{"compound": "MoGeSi", "space_group": "P4/nmm, tetragonal", "system": "neutral Ge antisite on the Si site, 24-atom supercell, referenced to the pure elements", "method": "HSE06", "remark": "doubtful: it includes the strain energy of another functional's geometry", "formation energy E_f [eV]": 0.74}
{"compound": "Mg₃Cd₃S₂Se₄", "space_group": "P3m1, trigonal", "system": "As substitutional on S (next to 4 Mg), 1/8 substitution", "method": "PBEsol", "ΔE_sub [eV]": 3.26}
{"compound": "Pd₃Ni₅Ge₄", "space_group": "Pm, monoclinic", "system": "Pt substitutional on Pd (site 1 of 3), 1/6 substitution", "method": "optB88-vdW", "remark": "doubtful: it includes the strain energy of another functional's geometry", "ΔE_sub [eV]": 0.11}
{"compound": "Cs₂NbOCl₅", "space_group": "I4mm, tetragonal", "system": "Br substitutional on Cl (site 1 of 2), 1/20 substitution", "method": "SevenNet-0 (machine-learned potential)", "ΔE_sub [eV]": 0.34}
{"compound": "Pu₃Ga", "space_group": "Pm-3m, cubic", "method": "HSE06", "remark": "not the ground state", "calculated energy gap [eV]": 0.00}
{"compound": "CsB₃H₃", "space_group": "Fm-3m, cubic", "system": "neutral B-site vacancy, cell size N_atoms = 28", "method": "revTPSS", "cell spin magnetic moment [μB]": 1, "maximum local spin moment [μB]": 0.129}
{"compound": "ilmenite-type ZnSiO3", "space_group": "R-3", "system": "Rh substituting for Si, 1 in 8", "method": "HSE06", "calculated largest eigenvalue gap in the neighborhood of the Fermi level [eV]": 2.667, "calculated ε(lowest unoccupied) − ε(highest occupied) [eV]": 1.785, "cell spin magnetic moment [μB]": 1, "maximum local spin moment [μB]": 0.708}
{"compound": "(010)-oriented Ba₂CN₂I₂ surface", "space_group": "C2/m, monoclinic", "system": "7.1 Å slab", "method": "HISS", "conduction band minimum below the vacuum level [eV]": 1.49}
{"compound": "(001)-oriented CsBF₄ surface", "space_group": "Pnma, orthorhombic", "system": "11.5 Å slab", "method": "LDA", "ionization potential [eV]": 8.57}
{"compound": "NiAl₂", "system": "(100) thin film, slab thickness ca. 13 Å, Miller indices {111} in the underlying cubic lattice, Si substitution at the outermost Al positions", "method": "PBEsol", "workfunction [eV]": 4.80}
{"compound": "(001)-oriented Sc₆Ru₅Ge surface", "space_group": "Immm, orthorhombic", "system": "20.2 Å slab", "method": "HSE06", "calculated energy gap [eV]": 0.00}
{"compound": "(110)-oriented Y₅Cu₄Ga surface", "space_group": "P4/mmm, tetragonal", "system": "7.3 Å slab", "method": "PBEsol", "density of electronic states g(E) within roughly 0.2 eV on either side of the Fermi level [states/eV per atom]": 0.863}